amorphous gallium-zinc oxide (2:1 Ga:Zn), Ga atom (bonded to 4 O; 3.60 Å from the defect) at interstitial H (charge +1; as a hydroxyl; nearest metals Ga at 2.3 Å, Zn at 2.6 Å, Zn at 2.6 Å, Ga at 3.1 Å and Zn at 3.1 Å); r²SCAN (remark: such values missed their lab check; a learned potential made the glass); gallium-71 quadrupolar coupling C_Q 21.9 MHz; electric field gradient asymmetry parameter 0.35
the reaction SiHCl3* → SiHCl2* + Cl* on Si-terminated C54-TiSi2(111) precovered with 1.7 C6H6 per nm², 1.82 nm² cell; RPBE//rev-vdW-DF2 (remark: not checked against measurements; an adsorbed state may be short-lived); ΔE$_{r}$ (each adsorbed species calculated separately) -0.30 eV
CH3CHOH adsorbed on Ru(0001) precovered with 2.0 CH2CHCHCH2 per nm², 1.02 nm² cell; optB88-vdW//rev-vdW-DF2 (remark: the same calculation in rev-vdW-DF2 missed its lab check on clean surfaces); formation energy referenced to gas-phase CH$_{4}$, H$_{2}$O and H$_{2}$ 1.33 eV; change in E$_{ads}$ with respect to the pristine surface (positive = less strongly bound) 0.08 eV
antipolar Pbca Hf$_{0.5}$Zr$_{0.5}$O$_{2}$ (211) slab in vacuum (5 cation layers), indexed with a = 10.0 Å, b = 5.2 Å, c = 5.1 Å, alternating Hf/Zr planes, +3% in-plane biaxial strain, unpassivated; LDA on r²SCAN+rVV10 geometries (remark: not checked against measurements; it may have no barrier to the lower form; only metastable); surface energy (mean of both faces, relative to the equally strained crystal) 1.46 J m⁻²; total energy referenced to the zero-strain bulk monoclinic phase (space group P21/c) 569.5 meV per cation; magnitude of the vacuum potential step across the slab 0.08 eV
layered hexagonal AlN (layers constrained to be planar) co-doped with 4.17% Si on the cation sublattice and 4.17% C on the anion sublattice, fully relaxed Al$_{46}$Si$_{2}$C$_{2}$N$_{46}$ supercell, one special quasi-random structure; r²SCAN+rVV10; effective coordination number of carbon 4.6; average bond length of C 1.929 Å
AlRh (Pm-3m), He interstitial, another low-energy configuration, He with 1 neighboring Al, 1.05 Å from the closest Al site of the perfect crystal; RPBE on rescaled r²SCAN geometries (remark: not checked against measurements); ΔE without ZPE vs. the lowest-energy r2SCAN site (He next to 1 Al and 1 Rh) 0.03 eV
WSi$_{2}$ (I4/mmm), Sb substitutional on W; PBEsol on r²SCAN geometries (remark: not checked against measurements; may not be converged with the cell's size); Sb impurity formation energy, referenced to bulk Sb and bulk W 6.80 eV
an O vacancy near the interface of SiO2 on Ge(001), 5.3 Å into the amorphous SiO2 from interface 2, at a site bonded to 2 Si; HSE06 (remark: one site in one model); spin-only total magnetic moment of the supercell, charge state 0 0.00 μB; shortest Si-Si distance across the vacancy in charge state 0 2.33 Å
amorphous 2:1:3 indium-gallium-zinc oxide, O atom (bonded to 2 In, 1 Ga and 1 Zn; 3.06 Å from the defect) at interstitial H (charge -1; as H on metal; nearest metals In at 1.9 Å, In at 2.0 Å, In at 3.0 Å, Zn at 3.5 Å and Zn at 3.6 Å); r²SCAN (remark: not checked against measurements; a learned potential made the glass; usually not the lowest form at this charge; includes a lasting rearrangement of the glass; without the cell's charged background, about 0.2 eV higher per unit of positive charge; with the core hole its sign may differ); initial-state O 1s core-level shift (CLS) from the mean O binding energy in the defect-free film 0.37 eV; initial-state oxygen 1s core-electron binding energy minus that of the same atom without the defect 0.13 eV
BP (F-43m) with Si on 1.56% of the P sites (6.7×10²⁰ cm⁻³), periodic array of neutral dopants, at the undoped r2SCAN lattice, no spin-orbit coupling; TASK on r²SCAN geometries (remark: not checked against measurements); valence band maximum relative to the Fermi level 0.248 eV; ε$_{c}$ − ε$_{F}$ 1.657 eV
zircon-type HfSiO$_{4}$, Re substitutional on Hf; DD-RSH-CAM; distance between Re and its nearest neighbor O in the -3 charge state 2.17 Å; off-centre displacement of the Re atom at charge -3 0.67 Å
MgO (Fm-3m), N substitutional on O neighboring a N substitutional on O, charge +1, spin 1/2, about D2h symmetry, nucleus: O with 6 Mg at 2.05 to 2.19 Å, 2.78 Å from the atom with the most spin, mean of 4 alike; HSE06 (remark: this charge is never the stable one); ¹⁷O principal hyperfine coupling constant (smallest in magnitude) -0.22 MHz; ¹⁷O A-tensor eigenvalue of intermediate magnitude 4.75 MHz; oxygen-17 hyperfine interaction tensor eigenvalue farthest from zero 4.95 MHz; core-polarisation term of the isotropic ¹⁷O HFCC 1.15 MHz
H at an interstitial site near the interface between the WSe$_{2}$ monolayer and its amorphous HfO$_{2}$ overlayer, 5.3 Å deep in the amorphous HfO$_{2}$ measured from interface #1, number of bonds: 1 to O for charge +1 e, 3 to Hf for charge -1 e; HSE06+D3(BJ) (remark: one site in one model; this method missed its lab check); isotropic hyperfine coupling constant A$_{iso}$ of the 1H nucleus with the most spin density, charge state 0 1269.9 MHz
clean AlN(10-10) slab, Si atom (in C2H8NSi; bonded to 2 H and N, and to N of the surface) of reacted SiH3(NMe2) (split into C2H8NSi (on Al and N) and H (on Al)), at a coverage of 1.08/nm²; HSE06 ΔSCF on r²SCAN+rVV10 geometries (remark: its lab check passed, but had no case like this; other products may be lower); Si 2p3/2 BE (vs. E$_{vac}$ of the adsorbate-free surface, one-point calibration to experiment) 106.40 eV
InAs(111)B-2×2 free of foreign adsorbates, reaction Al(CH3)3(g) → Al(CH3)2* + CH3* (dissociative adsorption) at two atoms of one trimer (bare As and bare As), in-plane supercell area 1.92 nm²; ωB97M-V//r²SCAN+rVV10 (remark: r2SCAN+rVV10 missed its lab check on barriers); activation energy with respect to the adsorbed reactant 1.45 eV; E$_{TS}$ − E(separated reactants) 0.71 eV; overall activation energy, largest rise from any state to a later one 1.45 eV
HCOOH* → HCOO* + H* on Ir(111) precovered with 2.9 CH$_{2}$CHCH$_{2}$/nm², slab cell with a surface area of 1.03 nm²; harmonic transition-state theory on rev-vdW-DF2 (remark: this method missed its lab check on clean surfaces' barriers); log₁₀ of the forward rate constant k$_{f}$ (s⁻¹) at 200 °C 12.6; log₁₀ of the forward rate constant k$_{f}$ (s⁻¹) at 300 °C 12.6; log₁₀ of the forward rate constant k$_{f}$ (s⁻¹) at 400 °C 12.6; log10 k$_{b}$ (s⁻¹ per site, unit coverages) at 300 °C 6.6
transition state for the gas-phase ligand-exchange reaction WOF$_{4}$ + BCl$_{3}$ → WOClF$_{3}$ + BCl$_{2}$F, spin multiplicity 1, reaction step 1/2; ωB97X-D3(BJ); imaginary-mode wavenumber (magnitude) 220 1/cm; Hirshfeld partial charge summed over the first reactant's atoms 0.06 e
Ge (Fd-3m), ordered Sn-for-Ge substitution (1 per 16 Ge sites), neutral Ge$_{15}$Sn supercell, space group F-43m, (111)[11-2] shear, all other stress components relaxed; r²SCAN; τ$_{true}$(γ = 21%) 5.50 GPa; τ$_{true}$(γ = 24.5%) 5.59 GPa; τ$_{true}$(γ = 28%) 5.64 GPa; τ$_{true}$(γ = 31.5%) 5.64 GPa; τ$_{true}$(γ = 35%) 5.57 GPa; τ$_{true}$(γ = 38.5%) 5.35 GPa
InGaZnO4 (P2/m), Re on Ga's site, Ga and Zn ordered in rows, charge +1, spin 3/2, about C1 symmetry, nucleus: Re with 5 O at 1.92 to 2.09 Å, part of the defect and with the most spin; HSE06; atomic spin population (Voronoi partitioning) 2.213 electrons; atomic s spin population ρ$_{s}$ (PAW sphere) 0.035 electrons; atomic p spin population ρ$_{p}$ (PAW sphere) 0.037 electrons; d-orbital spin population in the atom's PAW sphere 2.177 electrons
(100)-oriented t-ZrO$_{2}$ (P42/nmc) between two iridium (110) electrodes shorted together, 8 cation planes, film clamped to the polar phase's lattice, pseudocubic indices, fourfold axis in-plane along the polar phase's long axis, fcc Ir strained to the film, abrupt single-domain model; LDA on r²SCAN+rVV10 geometries (remark: not checked against measurements); magnitude of the out-of-plane electric field in the film 0.4 MV/cm
low quartz (SiO$_{2}$), Mg substitutional on Si neighboring a Sn substitutional on Si, charge -1, spin 1/2, about C1 symmetry, nucleus: Si with 4 O at 1.60 to 1.63 Å, 3.37 Å from the atom with the most spin; DD-PBE0 on HSE06 geometries (remark: HSE06, which gave the structure, may spread the hole too far; the isotropic part lacks core polarization); ²⁹Si a$_{iso}$ 11.0 MHz; anisotropic HF interaction constant b for ²⁹Si (defined by A∥ = a + 2b) -1.54 MHz
bixbyite In$_{2}$O$_{3}$ (Ia-3), C substitutional on O neighboring a Ti substitutional on In, +2 charge state, spin-1/2, at the In site with 6 O neighbors at an average distance of 2.19 Å, near-C1 symmetry; PBEsol on HSE06 geometries; spin population summed over all C atoms 0.49 electrons; spin population summed over all In atoms 0.10 electrons; spin population summed over all O atoms 0.35 electrons; spin population summed over all Ti atoms 0.05 electrons
adsorbate-free Ta(110) surface, ordered monolayer of the thiol C11H24S (R-SH → RS* + ½ H2, R = undecyl), packing density 4.35 molecules/nm², 1 per supercell; BEEF-vdW on rev-vdW-DF2 geometries (remark: this kind of calculation missed its lab check; such changes were mostly too negative); work function change upon coating -2.27 eV
amorphous indium-gallium oxide (1:5 In:Ga), O atom (bonded to 1 In and 2 Ga; 2.48 Å from the defect) at an O vacancy holding one H (charge -1; as H on metal; the missing O was bonded to 1 In and 2 Ga; nearest metals Ga at 1.4 Å, Ga at 1.6 Å, In at 2.4 Å, Ga at 2.9 Å and Ga at 3.4 Å); LAK on r²SCAN geometries (remark: such values missed their lab check; a learned potential made the glass; metals trap two of the electrons, and in HSE06 such forms are almost never as stable as charge +1); ¹⁷O C_Q 4.43 MHz
m-HfO$_{2}$, Sr substitutional on Hf neighboring a Cu interstitial, charge 0, spin 1/2, about C1 symmetry, nucleus: O with 1 Cu at 1.90 Å, 2 Hf at 2.11 to 2.12 Å and 1 Sr at 2.42 Å, 1.9 Å from the atom with the most spin; r²SCAN on HSE06 geometries; ¹⁷O quadrupole coupling constant 4.76 MHz; atomic spin population (Voronoi partitioning) 0.106 electrons
N$_{2}$O* → N$_{2}$* + O* on Rh(111) precovered with 9.9 CO/nm², slab cell with a surface area of 1.01 nm²; r²SCAN+rVV10//rev-vdW-DF2 (remark: the same calculation in rev-vdW-DF2 missed its lab check on clean surfaces' barriers; the saddle is mainly another motion than the bond's breaking; the slab's lower magnetic state isn't used); activation barrier relative to the adsorbed reactant 0.91 eV; reverse barrier height, E$_{b}$,rev, from products at infinite separation on the surface 2.92 eV; E$_{a}$,app (from the gas-phase reactant) 0.16 eV; transition-state energy relative to that on the clean surface, both referenced to the gas phase 0.71 eV
amorphous In-Ga-Zn oxide (In:Ga:Zn = 1:2:1), O vacancy with one H 3.4 Å away (charge 0; as H on metal; the missing O was bonded to 1 In, 2 Ga and 1 Zn; the metals nearest to the vacant site are In at 1.8 Å, Zn at 2.0 Å, Ga at 2.5 Å, Ga at 3.2 Å and Ga at 3.3 Å); LAK on r²SCAN geometries (remark: not checked against measurements; a learned potential made the glass; this form is never the stable one in HSE06); In, Ga and H hyperfine-induced ESR width (SD of the full spectrum about its centre) 533.9 mT; second-moment width √M$_{2}$ of the full In, Ga and H ESR hyperfine envelope omitting the nucleus with the largest share of M$_{2}$ 4.9 mT; spin PR (fraction of the ~170-atom supercell) 0.030
bare rutile TiO2(110), reaction N2H4 → NHNH2* + H* (dissociative adsorption), 1.15 nm² cell; r²SCAN+rVV10 (remark: not checked against measurements; sensitive to the slab's thickness); adsorption energy of the reactant before it reacts (negative values mean binding) -1.98 eV; reaction energy ΔE, separated reactants → product -1.49 eV
LiF (100) surface, ligand transfer F* + SiFCl3 → Cl* + SiF2Cl2, which hands Cl to a top Li atom (originally bonded to 5 F), 1.18 nm² slab cell; r²SCAN+rVV10 (remark: not checked against measurements); ΔE$_{ads}$ before reaction (negative if bound) -0.43 eV; reaction energy at infinite separation of both reactants and products -0.26 eV; reaction energy to the adsorbed products, referenced to the separated reactants, excluding desorption -0.57 eV; desorption energy of the product molecule 0.31 eV
GaN(10-10), with one OH on each top Ga and one H on each top N, after adsorbing 2.0 HCl per nm², reaction HCl(g) → HCl(surface, split or whole), 0.99 nm² cell; r²SCAN+rVV10 (remark: not checked against measurements); average reaction energy from zero to this coverage -1.23 eV; average ΔE of reaction over the coverage range from 1.0 per nm² to the present coverage -0.95 eV
c-BAs, As-on-B antisite defect neighboring an As-on-B antisite defect, lowest-energy configuration for each charge state; HSE06 (remark: not checked against measurements); P$_{min}$ (q = 0), lowest principal value of the elastic dipole tensor P$_{ij}$ (P > 0 for expansion) 21.7 eV; intermediate eigenvalue of the elastic dipole tensor in charge state 0 (positive for lattice expansion) 31.3 eV; largest eigenvalue of the defect force-dipole tensor at charge 0 (positive when the defect expands the lattice) 37.7 eV
α-In$_{2}$Se$_{3}$-type monolayer of Al$_{2}$S$_{2}$Se (S-Al-S-Al-Se from the bottom), top-tetrahedral reversed form strained to the lattice of the bottom-tetrahedral polar form; HSE06 on r²SCAN+rVV10 geometries (remark: not checked against measurements); calculated bandgap energy 3.28 eV